DFT results

According to r2SCAN + spin-orbit coupling, tetragonal TaWNi14 (space group P4/mmm) has a magnetic anisotropy energy density of 0.22 MJ/m³, a magneto-crystalline anisotropy energy E_MCA of 0.062 meV per magnetic atom, a magnetocrystalline anisotropy field μ₀H_A of 2.2 T, a hardness parameter κ of 2.05 and a BH_max limit of 13 kJ/m³.
At the r2SCAN+rVV10 shifted to the HSE06 gap level, monoclinic HgAsS2Br (space group P21/m) shows a direct-transition absorption coefficient α(589 nm) of 37 per μm.
At the HSE06 + spin-orbit coupling level, hole carriers in triclinic RbSbS2 (space group P-1) shows a max. power factor/τ (T = 600 K) of 12 ×10¹⁰ W/(m K² s) and a max. power factor/τ (T = 900 K) of 15 ×10¹⁰ W/(m K² s).
According to r2SCAN, the Mössbauer hyperfine parameters of 193Ir in hexagonal Hf2Fe3Ir (space group P63/mmc) has an iridium quadrupole splitting Δ of -0.41 mm/s, a Vzz(Ir) of -2.69 ×10²¹ V/m² and an asymmetry parameter of the electric field gradient at Ir of 0.00.